Calculated properties

According to our DFT code (PBE), the Au(100)/MgO/NiO/MgO heterostructure under 2% compressive strain has a work function of 3.49 eV, an ordering energy of 194 meV and a work of separation of 0.476 J/m².

According to our DFT code (r²SCAN), the MgO/MnO/MgO/Mo(100) slab (ε = −0.3%) has a work function of 2.09 eV, an ordering energy of 63.9 meV, a film's stress of 6.54 N/m and a work of separation of 2.53 J/m².

According to our DFT code (r²SCAN), Ag(100)|NiO|NiO|NiO has a work function of 3.81 eV, an ordering energy of 132 meV, a film's stress of 5.28 N/m and a work of separation of 0.981 J/m².

At the DFT code (PBE) level, the Mo(100)/CaO/MnO heterostructure at −1.2% strain shows a work function of 3.07 eV, an ordering energy of 56.5 meV, a film's stress of -8.10 N/m and a work of separation of 1.56 J/m².

At the VASP (PBE+U) level, Pd(100)|NiO|NiO|MgO at −0.7% strain shows a work function of 3.46 eV, an ordering energy of 71.9 meV and a work of separation of 0.779 J/m².

According to our DFT code (r²SCAN), NiO/NiO/Pd(100) under 2% tensile strain has a work function of 3.82 eV, an ordering energy of 106 meV, a film's stress of -3.33 N/m and a work of separation of 1.37 J/m².

According to our DFT code (r²SCAN), Ag(100)|MgO|MgO|NiO has a work function of 3.77 eV, an ordering energy of 106 meV, a film's stress of 3.54 N/m and a work of separation of 0.615 J/m².

According to spin-polarised PBEsol, Ru/Co3/Ir1/Cu3 at −1.5% strain has a work function of 4.66 eV and a cap's work of separation of 5.16 J/m².

According to our DFT code (PBE), Pt(100)|MgO|NiO|MgO at −1% strain has a work function of 3.45 eV, an ordering energy of 126 meV, a film's stress of -19.3 N/m and a work of separation of 1.69 J/m².

According to PBE+U, Ag(100)|ZnO|NiO|ZnO at +0.35% strain has a work function of 3.75 eV, an ordering energy of 67.9 meV, a film's stress of -2.87 N/m and a work of separation of 0.349 J/m².